{"compound": "hexagonal Bi3Ca3Gd2", "space_group": "P63/mcm", "method": "r2SCAN meta-GGA", "theoretical density [g/cm3]": 6.95, "E_compound − E_competing phases [meV/atom]": 53, "cohesive energy (E_coh) [eV per atom]": 3.57, "DOS at the Fermi level [per eV per atom]": 0.42}
{"compound": "Ba2BiIrO6", "space_group": "R-3", "method": "time-dependent r2SCAN", "position of the main maximum of −Im(1/ε) in TD-DFT [eV]": 27.1}
{"compound": "KSrNb2O6F", "space_group": "Imma", "method": "r2SCAN meta-GGA", "theoretical density [g/cm3]": 4.69, "E_compound − E_competing phases [meV/atom]": 18, "cohesive energy (E_coh) [eV per atom]": 6.14}
{"compound": "orthorhombic Pd3Se8Ta2", "space_group": "Pbam", "system": "temperature: 600, carriers: electrons, doping: 19", "method": "phonons at Γ and the response to a field (r2SCAN+rVV10)", "static dielectric constant εs (AMSET input)": 14.9, "effective POP energy [meV]": 15}
{"compound": "orthorhombic CdGeLi2S4", "space_group": "Pmn21", "system": "temperature: 300, bands: hse06, carriers: holes, doping: 19", "method": "phonons at Γ and the response to a field (r2SCAN)", "static dielectric constant εs (AMSET input)": 7.5, "effective POP energy [meV]": 37}
{"compound": "hexagonal B4TaTm", "space_group": "P6/mmm", "method": "r2SCAN meta-GGA", "average volume per atom [Å^3/atom]": 10}
{"compound": "rhombohedral CdIn4SSb4", "space_group": "R3m", "method": "r2SCAN+rVV10, quasi-harmonic to first order", "average linear thermal expansion coefficient from 300 to 1000 K calculated with r2SCAN [ppm/K]": 6.0, "thermal pressure coefficient αK_T at 300 K calculated with r²SCAN [MPa/K]": 0.79, "r2SCAN Grüneisen parameter γ at 300 K": 0.65, "mean linear thermal expansion coefficient at 300 K from r2SCAN [ppm/K]": 5.7, "axial thermal expansivity along a at T = 300 K from r²SCAN [ppm/K]": 6.2, "αb (300 K, r2SCAN) [ppm/K]": 6.2}
{"compound": "In3Se2S2", "space_group": "C2/m", "method": "r2SCAN+rVV10, with independent particles", "extinction coefficient k of the film at 193 nm": 1.99, "film refractive index at 193 nm": 1.67, "thickness needed to block 193 nm light to OD 3 [nm]": 54}
{"compound": "tetragonal GeHTi2 (101)", "space_group": "I4/mcm", "method": "r2SCAN meta-GGA", "surface formation energy [J/m2]": 1.9}
{"compound": "tetragonal CsTbTe4", "space_group": "P4/nbm", "method": "r2SCAN meta-GGA", "E_f [eV per atom]": -1.1}
{"compound": "Cu4TiTe4", "space_group": "P-43m", "system": "(100) surface", "method": "r2SCAN meta-GGA", "remark": "may be polar", "surface formation energy [J/m2]": 0.9}
{"compound": "hexagonal InOSc2", "space_group": "P63/mmc", "system": "temperature: 300, grain: 20", "method": "r2SCAN meta-GGA", "four-phonon scattering fraction for heat-carrying modes at 300 K from the Boltzmann transport equation with r2SCAN [%]": 9.7, "phonon mean-free-path at a normalised accumulated thermal conductivity of 0.5 at 300 K (Peierls–Boltzmann equation, r²SCAN) [nm]": 21.3}
{"compound": "rhombohedral Ba3O9Te2", "space_group": "R-3c", "method": "r2SCAN meta-GGA", "electronic dielectric permittivity εel (r2SCAN meta-GGA)": 3.63}
{"compound": "orthorhombic AuCs3Ge4", "space_group": "Pmmn", "system": "temperature: 300", "method": "HSE06 hybrid DFT", "c-axis lattice thermal conductivity at 300 K from the Boltzmann transport equation with HSE06 [W m⁻¹ K⁻¹]": 0.53}
{"compound": "ZnBe2Te3", "space_group": "Cc", "method": "r2SCANh", "remark": "without LO-TO splitting", "maximum zone-center phonon frequency (no LO-TO splitting) [cm⁻¹]": 475}
{"compound": "Mg4Ni", "space_group": "I4/m", "system": "compare: mixture", "method": "DFT-LDA", "DFT-LDA atomic volume [Å^3/atom]": 17.76, "LDA formation energy [eV per atom]": -0.071}